Simulation summary

gaseous TeH(NCO)⁺, doublet, cation of: hydrido(isocyanato)tellurium | ωB97X-D3(BJ) | Te–H distance: 1.657 Å | Te–N distance: 1.922 Å | H–Te–N valence angle: 92 °
gaseous TeH(SiH3) | PBE0-D3(BJ) | Te-H bond length (central atom to ligand): 1.658 Å | Te-Si bond length (central atom to ligand): 2.495 Å | q(Te) of the central atom, IAO: -0.08 e | Bader charge of the central Te atom: -0.24 e
gaseous TeH(iPr), name: hydrido(isopropyl)tellurium | ωB97X-D3(BJ) | centre-to-ligand Te–H distance: 1.652 Å | centre-to-ligand Te–C distance: 2.148 Å | C–Te–H valence angle: 94 °
gaseous TeH(SiMe3) | PBE0-D3(BJ) | Te-H bond length (central atom to ligand): 1.659 Å | Te-Si bond length (central atom to ligand): 2.519 Å | q(Te) of the central atom, IAO: -0.15 e | Bader charge of the central Te atom: -0.31 e
gaseous TeH(OMe)⁺, doublet, cation of: hydrido(methoxo)tellurium | ωB97X-D3(BJ) | centre-to-ligand Te–H distance: 1.657 Å | Te–O distance: 1.876 Å | H–Te–O valence angle: 91 °
gaseous TeHEt⁺, doublet, cation of: ethylhydridotellurium | ωB97X-D3(BJ) | centre-to-ligand Te–H distance: 1.656 Å | centre-to-ligand Te–C distance: 2.123 Å | C–Te–H valence angle: 94 °
gaseous TeH(SiMe3)⁺, doublet, cation of: hydrido(trimethylsilyl)tellurium | ωB97X-D3(BJ) | centre-to-ligand Te–H distance: 1.656 Å | Te–Si distance: 2.615 Å | H–Te–Si valence angle: 93 °